Calculated properties

Formula, Space group, Case, Method, Remark, Result, expt.
GeSi2O6, C2/c, at 600 K, r2SCAN meta-GGA, -, cutoff frequency for 50% of the phonon heat transport 97 cm-1; cutoff frequency for 90% of the phonon heat transport 388 cm-1, -
MgPdAuGa, "Pmmm, #47", 197Au Mössbauer spectrum, r2SCAN meta-GGA, -, quadrupole splitting ΔEQ of Au 1.36 mm/s; gold electric field gradient (Vzz) 12.8 ×10²¹ V/m²; (Vxx − Vyy)/Vzz at the Au site 0.00, -
Na₂ZnS₂, "Ibam, #72", -, r2SCAN meta-GGA, -, hole-polaron mass m_pol 4.2 m₀, -
CeAu₄Zn₂, "I4/mmm, #139", 197Au Mössbauer spectrum, r2SCAN meta-GGA, -, quadrupole splitting ΔEQ of Au 1.52 mm/s; gold electric field gradient (Vzz) 13.7 ×10²¹ V/m²; (Vxx − Vyy)/Vzz at the Au site 0.56, -
lanthanum copper oxyselenide (LaCuOSe), "P4/nmm, #129", using the r²SCAN-relaxed structure, "G0W0 and the Wannier-Mott model, for the lowest exciton, which may be dark or indirect", with the binding by the Wannier–Mott model, calculated optical band gap energy 2.72 eV, band gap = 2.8 eV (direct)
Cu₂HgSnTeSe₃, "Cm, #8", -, r2SCAN+rVV10, -, Hg quadrupolar coupling constant CQ (absolute value) 28.7 MHz; highest Hg NQR frequency 14.9 MHz, -
In7Te10, R32, electrons, r2SCAN + spin-orbit coupling, "The undoped crystal's own electrons and holes change the coefficient by 10 μV/K or more up to 10¹⁸ per cm³ at 900 K, and the second set's often at heavier doping and lower temperature too. Those values hang on the gap, and on giving electrons and holes the same relaxation time. r2SCAN usually makes a gap too narrow. In the DFT code and without spin-orbit coupling, HSE06 gives these bands a gap of 1.72 eV", (PF/τ)_max (900 K) 16 ×10¹⁰ W/(m K² s), -
ZrTiNb, "I2₁2₁2₁, #24", -, r2SCAN meta-GGA, -, Ti quadrupolar coupling constant CQ (absolute value) 15.4 MHz; highest Ti NQR frequency 3.06 MHz; niobium electric field gradient (Vzz) 14.6 ×10²¹ V/m²; (Vxx − Vyy)/Vzz at the Nb site 0.46; Nb quadrupolar coupling constant CQ (absolute value) 113 MHz; highest Nb NQR frequency 18.5 MHz, -
YScMgCo, "P4mm, #99", -, r2SCAN + spin-orbit coupling, -, magnetic anisotropy constant K -0.036 MJ/m³; anisotropy energy E_ani -0.020 meV per magnetic atom, -
Ba₂Sn₃O₈, "C2/m, #12", "Al dopant on a Sn site, 2a (0, 0, 0), allowed μi giving the lowest defect ΔHf", r2SCAN with HSE06 band edges, -, formation energy (EF = Eg/2) 1.64 eV, -
Cs₂Tl₂Se₃, "C2/m, #12", -, r2SCAN+rVV10 shifted to the HSE06 gap, -, optical constant n at 589 nm 2.04, -
iron platinum (FePt), "Pmma, #51", -, r2SCAN + spin-orbit coupling, -, magnetic anisotropy constant K 3.85 MJ/m³; anisotropy energy E_ani 0.67 meV per magnetic atom; μ₀H_a 6.4 T; dimensionless magnetic hardness (κ) 1.46; theoretical (BH)_max 454 kJ/m³, "FePt (L1_0, P4/mmm): magnetic anisotropy constant = 6.6 MJ/m³ (uniaxial Ku)"
La₂Pt₄In₃, "Cmce, #64", -, r2SCAN meta-GGA, -, (Vxx − Vyy)/Vzz at the La site 0.38, -
PtCu₂Au₃, "C2/m, #12", -, r2SCAN meta-GGA, -, platinum electric field gradient (Vzz) -5.93 ×10²¹ V/m²; (Vxx − Vyy)/Vzz at the Pt site 0.57, -
rhombohedral lanthanum aluminate, -, complex formed by a N dopant on an O site and a vacancy on the Al sublattice, HSE06 hybrid DFT, -, metastable (-/2-) double acceptor level above the valence band 2.87 eV; metastable (-/2-) double acceptor level below the conduction band 2.59 eV; metastable (2-/3-) triple acceptor level above the valence band 2.21 eV; metastable (2-/3-) triple acceptor level below the conduction band 3.26 eV, -
K₂CePuO₆, "Fm3̄m, #225", -, r2SCAN shifted to the HSE06 gap, -, ideal solar cell efficiency for a 0.5 μm thick absorber with direct absorption only 6.6 %, -
ZrB₂(112̄0) [P6/mmm]/PdSe(110) [P4₂/mbc], -, -, r2SCAN+rVV10, this method failed a lab check: work of separation, work of separation (WoS) 1.46 J/m2, -
interface between Bi(0001) and B-terminated aluminium diboride-type HfB₂(0001), -, -, r2SCAN+rVV10, -, Wad (capped at 2γ_metal) 0.46 J/m2, -
BaHgGeSe₄, "Ama2, #40", -, r2SCAN+rVV10, -, Hg quadrupolar coupling constant CQ (absolute value) 219 MHz; highest Hg NQR frequency 115 MHz, -
CdSnAsP, "R3m, #160", -, r2SCAN+rVV10, -, Cd root mean square displacement (1D RMSD) at 298 K 0.140 Å; Sn root mean square displacement (1D RMSD) at 298 K 0.112 Å; As root mean square displacement (1D RMSD) at 298 K 0.109 Å; P root mean square displacement (1D RMSD) at 298 K 0.126 Å, -
Na₂OsF₆, "P3̄1m, #162", 189Os Mössbauer spectrum, r2SCAN meta-GGA, -, quadrupole coupling eQV_zz at the Os site -32.78 mm/s; osmium electric field gradient (Vzz) -46.0 ×10²¹ V/m²; (Vxx − Vyy)/Vzz at the Os site 0.00, -
potassium dodecahydro-closo-dodecaborate (K₂B₁₂H₁₂), "Fm3̄, #202", T = 300 K, r2SCAN meta-GGA, -, κph 0.72 W/m·K; κ_lat without phonon-isotope scattering 0.75 W/m·K; lattice thermal conductivity at a grain size of 100 nm 0.67 W/m·K; thermal diffusivity of the lattice 0.52 mm²/s, -
La₂Pd₂Au, "P4/mbm, #127", -, r2SCAN meta-GGA, -, (Vxx − Vyy)/Vzz at the La site 0.04; highest La NQR frequency 4.26 MHz, -
K2NaZnF6, Fm-3m, -, HSE06 hybrid DFT, -, highest F on-site moment magnitude within atom-centered spheres 0.12 Bohr magnetons, -
PbF₄(001) [I4/mmm]/BaBr₂(100) [Pnma], -, -, r2SCAN+rVV10, -, interface dipole potential step ΔV 1.33 eV, -
EuPt₄In, "F4̄3m, #216", -, r2SCAN meta-GGA, -, platinum electric field gradient (Vzz) -27.0 ×10²¹ V/m²; (Vxx − Vyy)/Vzz at the Pt site 0.00, -
Na3Ag3W2O6F6, R-3, "Ni on W's site, in equilibrium with the phases into which the crystal would decompose", r2SCAN with HSE06 band edges, -, formation energy (EF = Eg/2) 2.77 eV, -
ilmenite-type TiSnO₃, "R3̄, #148", interstitial H atom, r2SCAN+rVV10 with HSE06 band edges, further charges may be stable, (+/-) transition level below the conduction band 0.59 eV, -
Y₂NiIrIn₄, "Amm2, #38", 193Ir Mössbauer spectrum, r2SCAN meta-GGA, -, quadrupole splitting ΔEQ of Ir 1.13 mm/s; iridium electric field gradient (Vzz) 6.70 ×10²¹ V/m²; (Vxx − Vyy)/Vzz at the Ir site 0.79, -
Sr₄Rh₃Zn, "Pmm2, #25", -, r2SCAN meta-GGA, -, antiferromagnetic ordering temperature 51 K, -
SrMnN₂, "P2₁/c, #14", -, r2SCAN + spin-orbit coupling, -, m_orb(Mn) for M ∥ [−0.37 0 1] -0.011 Bohr magnetons; orbital magnetic moment of manganese with spins along [403] -0.013 Bohr magnetons, -
V3Fe2Pt3, Immm, -, r2SCAN + spin-orbit coupling, -, anisotropy energy E_ani 0.49 meV per magnetic atom, -